{"compound": "gaseous PdF(acac)⁺", "system": "cation of: (acetylacetonato)fluoropalladium", "method": "ωB97M-V//ωB97X-D3(BJ)", "ground-state 2S + 1 value": 2}
{"compound": "MoP", "space_group": "P-6m2", "system": "F trapped at a vacancy of Mo, F next to 2 Mo and 4 P, including the vacancy's formation, F taken from HF with release of H2, removed Mo referred to the pure element", "method": "RPBE on rescaled r2SCAN geometries", "remark": "not checked against measurements", "heat of solution without zero-point correction [eV]": 4.07, "E_sol incl. r2SCAN ZPE [eV]": 4.03}
{"compound": "alpha-SnO", "system": "pair made of interstitial H and K incorporated on the Sn sublattice (Hᵢ–K_Sn), charge 0, atom: O with 1 H at 0.98 Å, 3 Sn at 2.28 to 2.39 Å and 1 K at 2.79 Å, 1.0 Å from the defect", "method": "r²SCAN", "ground-state q_Bader(O) [e]": -1.32, "O Bader charge variation ΔQ with respect to the perfect lattice [e]": 0.00}
{"compound": "monoclinic indium gallium zinc oxide InGaZnO₄", "space_group": "P2/m", "system": "pair made of antisite Zn on the Ga sublattice and W incorporated on the In sublattice (ZnGa–WIn), cation-ordered model, 6-fold O-coordinated In site, mean neighbour distance 2.19 Å, spin moment 0 μB at charge +2 and 1 μB at charge +1", "method": "HSE", "generalized coordinate change ΔQ, charge states +2/+1 [amu^½ Å]": 7.42, "max. atomic displacement, +2/+1 [Å]": 0.54}
{"compound": "SiO2 on Si0.75Ge0.25(110) strained to Si", "system": "Si dangling bond (backed by three O) with P in place of the Si (charge 0; 4.3 Å into the amorphous SiO2 from the interface; nearest its centre are P at 0.0 Å, O at 1.6 Å and O at 1.6 Å) in a stack", "method": "PBEsol on HSE06 geometries", "remark": "atoms' shifts narrowly missed their lab check; one small model of the interface", "defect-induced O 1s core-level binding energy shift (initial-state approximation, mean of 3 atoms at 1.6 Å from the defect centre) [eV]": 0.26, "defect-induced Si 2p core-level binding-energy shift without final-state effects, for an individual atom 2.9 Å from the defect centre [eV]": 0.10, "defect-induced Si 2p core-level binding energy shift (initial-state approximation, mean of 2 atoms at 3.1 Å from the defect centre) [eV]": 0.10, "defect-induced O 1s core-level binding-energy shift without final-state effects, for an individual atom 3.2 Å from the defect centre [eV]": 0.01, "defect-induced O 1s core-level binding-energy shift without final-state effects, for an individual atom 3.5 Å from the defect centre [eV]": 0.07, "defect-induced O 1s core-level binding energy shift (initial-state approximation, mean of 2 atoms at 3.7 Å from the defect centre) [eV]": -0.03}
{"compound": "one B atom on a free-standing hexagonal BN monolayer with one N atom and its three nearest neighbours removed and the 6 atoms at the pore edge replaced by O", "system": "translocation transition state", "method": "r2SCAN+rVV10", "remark": "the top is that of leaving the landing site, not of the opening itself; changing places with one of the sheet's atoms may be far easier", "deformation energy E_def of the sheet [eV]": 0.01, "net magnetic moment [μ_B]": 1}
{"compound": "amorphous indium-gallium oxide (3:1 In:Ga)", "system": "In atom (bonded to 6 O; 3.77 Å from the defect) at an O vacancy with one H 2.3 Å away (charge -1; as H on metal; the missing O was bonded to 3 In; the metals nearest to the vacant site are In at 1.3 Å, In at 2.0 Å, In at 2.5 Å, In at 3.7 Å and In at 3.8 Å)", "method": "HSE06 on r2SCAN geometries", "remark": "such values missed their lab check, which had only other elements; a learned potential made the glass; the structure isn't a minimum in HSE06; it may ionize in a larger cell; metals trap two of the electrons, and in HSE06 such forms are almost never as stable as charge +1", "¹¹⁵In C_Q [MHz]": -267}
{"compound": "zinc blende BAs", "system": "Mn incorporated on the B sublattice (MnB), spin state with total moment 4 μB for defect charge 0 and 5 μB for defect charge -1", "method": "DD-r2SCAN", "trap level Et − Ev (0/-) [eV]": 0.55, "trap depth Ec − Et (0/-) [eV]": 1.33}
{"compound": "cleavage of the Ge-Ge linkage in the Ge cluster model Ge(OH)₃-GeH₃ by aqueous HF together with H₃O⁺", "system": "3 additional explicit water molecules, 1 M preassociated etchant, associative pathway", "method": "ωB97M-V/SMD//B3LYP-D4", "remark": "this method missed its lab check; in ωB97M-V/SMD it lies below a neighboring minimum, so is no barrier from that side", "TS3 free energy referenced to the free reactants (H transfer, 25 °C) [kJ/mol]": 168.2}
{"compound": "hydroxylated α-Al2O3(0001), with 15.3 bridging OH per nm²", "system": "ordered monolayer of the aminosilane C15H36N2Si (O-H* + R-SiMe2(NMe2) → O-SiMe2R* + HNMe2, R = 11-aminoundecyl), 2.04 molecules per nm², 2 per cell", "method": "optB88-vdW on rev-vdW-DF2 geometries", "remark": "not checked against measurements", "ΔE_rxn per molecule (vs uncoated surface + gas, negative if favourable) [eV]": -1.55}
{"compound": "H-passivated Si(001)-2×1", "system": "neutral Al atom on Si's site, 2.36 nm² supercell", "method": "HSE06-D3(BJ)//r2SCAN+rVV10", "remark": "a state is metallic, and so sensitive to the k-mesh; its electronic state is in doubt; its k-points omit Γ, so the gap may be too wide", "calculated gap of the thin slab with its surface states (with Al in the fourth atomic layer (between the dimer rows)) [eV]": 0.09, "calculated gap of the thin slab with its surface states (with Al in the ninth atomic layer) [eV]": 0.15, "highest occupied level of the slab (with Al in the ninth atomic layer, relative to vacuum) [eV]": -5.16, "lowest unoccupied level of the slab (with Al in the ninth atomic layer, relative to vacuum) [eV]": -5.01}
{"compound": "CH₃(ads) → CH₂(ads) + H(ads) on Al-terminated Ni₂Al₃(101̄1)", "method": "r2SCAN+rVV10//rev-vdW-DF2", "remark": "not checked against measurements", "ΔEr (each adsorbed species calculated separately) [eV]": 0.00}
{"compound": "reaction AlH3(N(CH3)3)* → AlH3* + N(CH3)3* on Al-terminated RuAl(100) precovered with 13.0 F per nm²", "system": "surface cell area 1.07 nm²", "method": "harmonic transition-state theory on r2SCAN+rVV10//rev-vdW-DF2", "remark": "the same calculation in rev-vdW-DF2 missed its lab check on clean surfaces' barriers; the surface itself rearranges; the layer rearranges into a higher form than its reference, and a lower one may exist; only an estimate, as no saddle converged; may be too fast, as any rise to the separated fragments isn't counted", "decadic logarithm of the reactive sticking coefficient at 300 °C in the absence of blocking by the layer": 0.0}
{"compound": "SiO2 on the polar faces of Al0.25Ga0.75N", "system": "added F atom (bonded to 2 Ga at 1.99 to 2.16 Å with an angle of 90°; 0.5 Å into the amorphous SiO2 from the interface at the metal face (0001) of Al0.25Ga0.75N) at a Ga dangling bond (backed by three N) with added F (charge 0; 0.2 Å into the Al0.25Ga0.75N from the interface at the metal face (0001) of Al0.25Ga0.75N) in a stack", "method": "HSE06 ΔSCF", "remark": "atoms' shifts narrowly missed their lab check; one small model of the interface", "F 1s core-level energy below the Al₀.₂₅Ga₀.₇₅N valence band maximum, with one-point calibration to experiment [eV]": 682.11}
{"compound": "lanthanum-doped wurtzite ZnO (4.17% of the cation sites) with 2.08% compensating cation vacancies", "system": "stress-free, one Zn₄₅La₂O₄₈ SQS, homogeneous ferroelectric reversal along the path through the layered-hexagonal nonpolar reference", "method": "r²SCAN", "remark": "the same calculation in r2SCAN+rVV10 missed its lab check; real films switch at far lower fields", "forward intrinsic coercive field (maximum-slope estimate from the switching path) [MV/cm]": 18.9, "Ec,int from the path's maximum slope, backward direction [MV/cm]": 20.2}
{"compound": "the reaction (CH3)3CNH2* → CH3C(CH2)(CH3)NH2* + H* on Ir(111) precovered with 7.8 CO per nm²", "system": "1.03 nm² cell", "method": "harmonic transition-state theory on r2SCAN+rVV10//rev-vdW-DF2", "remark": "the same calculation in rev-vdW-DF2 missed its lab check on clean surfaces' barriers; the layer rearranges into a higher form than its reference, and a lower one may exist; may be too fast, as any rise to the separated fragments isn't counted", "log10(k1/s⁻¹), forward step, T = 200 °C": 1.7, "log10(k1/s⁻¹), forward step, T = 300 °C": 3.6, "log10(k1/s⁻¹), forward step, T = 400 °C": 4.9, "decadic logarithm of the reactive sticking coefficient at 300 °C in the absence of blocking by the layer": -5.1}
{"compound": "amorphous gallium-zinc oxide (1:2 Ga:Zn)", "system": "O atom (bonded to 1 Ga and 2 Zn; 2.55 Å from the defect) at an O vacancy holding one H (charge -1; as H on metal; the missing O was bonded to 3 Ga; nearest metals Ga at 1.5 Å, Ga at 1.9 Å, Ga at 2.0 Å, Zn at 2.5 Å and Zn at 3.4 Å)", "method": "HSE06 on r2SCAN geometries", "remark": "such values missed their lab check; a learned potential made the glass; it may ionize in a larger cell; metals trap two of the electrons, and in HSE06 such forms are almost never as stable as charge +1", "¹⁷O C_Q [MHz]": 5.13}
{"compound": "•Ga≡As3 defect near the Al₂O₃/In₀.₅Ga₀.₅As(110) interface", "system": "1.2 Å into the In0.5Ga0.5As from interface 1, the upper (110) face of In0.5Ga0.5As against Al2O3, total charge 0, reaction: Ga-H → bare Ga + H on a nearby anion", "method": "RPBE + transition-state theory with a kT/h prefactor", "remark": "one path at one site in one model; not checked against measurements", "lg(kf/s⁻¹), ZPE-corrected, at 125 °C": -13.7, "lg(kf/s⁻¹), ZPE-corrected, at 400 °C": -2.6, "decadic logarithm of the ZPVE-corrected rate constant of the reverse reaction in s⁻¹ at 125 °C": 6.0, "decadic logarithm of the ZPVE-corrected rate constant of the reverse reaction in s⁻¹ at 400 °C": 9.0}
{"compound": "bare (0001)-oriented Ru", "system": "band of the Ru-C stretch of CH bonded to two C and Ru (mixed with the skeletal bend at CH bonded to two C and Ru; one mode per cell) at the reacting site after the step C5H5* → C5H4* + H* (earlier: Cp is adsorbed alone), cell area 1.0 nm²", "method": "rev-vdW-DF2", "remark": "such values missed their lab check in r2SCAN+rVV10; the product may have lower forms", "harmonic frequency [cm-1]": 377}
{"compound": "AlN(10-10), with one NH2 on each top Al and one H on each top N", "system": "band of the antisymmetric Al-N stretch of NH bonded to three Al (one mode per cell) at the reacting site before the step N-H* + MoO2Cl2 → N-MoO2Cl* + HCl, 0.9 nm² cell", "method": "GGA-PBEsol", "remark": "not checked against measurements; less sure, as it couples to atoms that were held", "out-of-plane IR intensity per cell [km/mol]": 0.4}
{"compound": "the aqueous cleavage of the Hf-N bond of HfF3-NHHf(OH)3 (a cluster model of the oxidised surface of a nitride of Hf) by HF2⁻", "system": "3 further explicit waters, etchant at 1 mol/L, a path on which the metal first binds the new group", "method": "r2SCAN-D4/SMD//B3LYP-D4", "remark": "this method missed its lab check; the metal has fewer neighbors than in many solids, so may react far more easily than its film; the metal may hold too few waters; ωB97M-V's barriers on metals are below measured ones; forms with a further bridge, which can be much lower, were left out", "largest free energy barrier at 25 °C measured from the reactants or any preceding minimum [kJ/mol]": 63.7, "log10(k_Eyring/s⁻¹) per bond at 25 °C with 1 mol/L etchant": 1.6}
{"compound": "O interstitial near the amorphous HfO₂/amorphous InGaZnO₄ interface", "system": "3.2 Å into the amorphous HfO2 from interface 2, bonded to 1 Hf + 1 O at charge +2, bonded to 1 Ga + 2 In + 1 Zn at charge -2", "method": "HSE", "remark": "one site in one model; the defect moves or rebonds away from this site; not converged with the cell's size; its depth differs with its charge; this method missed its lab check; includes rebonding", "offset ΔQ of the potential energy minima in the configuration coordinate diagram, 0/-2 [amu^½ Å]": 29.2}
{"compound": "Ge on In's site with added H near the interface of amorphous HfO2 on amorphous In2O3", "system": "3.1 Å into the amorphous In2O3 from interface 1", "method": "r²SCAN", "remark": "one site in one model; includes a wider rearrangement of the stack; its depth differs with its charge; not checked against measurements", "binding energy Eb referenced to an isolated H atom, positive for a bound state, for the Fermi level at the valence band maximum of amorphous In₂O₃ [eV]": 4.80, "binding energy with respect to atomic H (positive = exothermic binding) at EF = EV + Eg/2 of amorphous In₂O₃ [eV]": 4.24}
{"compound": "bimolecular gas-phase exchange RuH₂F₃ + SiH₄ → RuH₃F₂ + SiH₃F", "method": "ωB97X-D3(BJ)", "d(Si–H) of the reacting bond in the second reactant [Å]": 1.48, "Mayer bond order of the second reactant's reacting silicon–hydrogen bond": 0.96, "q(Si) (Hirshfeld, second reactant) [e]": 0.29}